{"formula": "rubidium mercury iodide (RbHg₂I)", "sg": "Cmcm, no. 63", "xc": "r²SCAN+rVV10", "electron density of states mass [m_e]": 1.7, "effective density of conduction states at 300 K [per cm³]": 5.7e+19, "distance to the next conduction band [eV]": 0.40, "hole mass [m_e]": 0.40, "hole density of states mass [m_e]": 2.9, "effective density of valence states at 300 K [per cm³]": 1.2e+20}
{"formula": "rock-salt BaO", "xc": "DFT-r2SCAN", "electron density of states mass [m_e]": 1.2, "effective density of conduction states at 300 K [per cm³]": 3.2e+19, "distance to the next conduction band [eV]": 4.11, "hole mass [m_e]": 1.0, "hole density of states mass [m_e]": 3.8, "effective density of valence states at 300 K [per cm³]": 1.9e+20}
{"formula": "calcium actinium zirconium oxide (CaAc₂ZrO₆)", "sg": "P2₁/c, no. 14", "xc": "DFT-r2SCAN", "electron density of states mass [m_e]": 1.7, "effective density of conduction states at 300 K [per cm³]": 5.6e+19, "distance to the next conduction band [eV]": 0.18, "hole mass [m_e]": 4.1, "hole density of states mass [m_e]": 6.5, "effective density of valence states at 300 K [per cm³]": 4.2e+20}
{"formula": "ordered Cs₀.₅K₀.₅Po", "sg": "P6̄m2, no. 187", "xc": "r²SCAN+rVV10", "electron density of states mass [m_e]": 0.51, "effective density of conduction states at 300 K [per cm³]": 9.1e+18, "distance to the next conduction band [eV]": 2.53, "hole mass [m_e]": 1.5, "hole density of states mass [m_e]": 2.9, "effective density of valence states at 300 K [per cm³]": 1.2e+20}
{"formula": "Ce₂OS₂", "sg": "Pnma, no. 62", "xc": "DFT-r2SCAN", "electron density of states mass [m_e]": 0.80, "effective density of conduction states at 300 K [per cm³]": 1.8e+19, "distance to the next conduction band of its spin [eV]": 0.00, "distance to the conduction bottom of the other spin [eV]": 0.32, "hole density of states mass [m_e]": 22, "effective density of valence states at 300 K [per cm³]": 2.6e+21}
{"formula": "MnMoO4", "sg": "Cmcm", "xc": "r²SCAN+U", "electron density of states mass [m_e]": 14, "effective density of conduction states at 300 K [per cm³]": 1.2e+21, "distance to the next conduction band of its spin [eV]": 0.00, "hole mass [m_e]": 3.0, "hole density of states mass [m_e]": 4.0, "effective density of valence states at 300 K [per cm³]": 2e+20}
{"formula": "LaPS₄", "sg": "P2₁/m, no. 11", "xc": "r²SCAN+rVV10", "electron density of states mass [m_e]": 0.71, "effective density of conduction states at 300 K [per cm³]": 1.5e+19, "distance to the next conduction band [eV]": 0.82, "hole mass [m_e]": 1.5, "hole density of states mass [m_e]": 2.2, "effective density of valence states at 300 K [per cm³]": 8e+19}
{"formula": "Sr₂SbCl", "sg": "I4₁/amd, no. 141", "xc": "r²SCAN+rVV10", "electron density of states mass [m_e]": 0.84, "effective density of conduction states at 300 K [per cm³]": 1.9e+19, "distance to the next conduction band [eV]": 0.00, "hole mass [m_e]": 0.41, "hole density of states mass [m_e]": 0.63, "effective density of valence states at 300 K [per cm³]": 1.3e+19}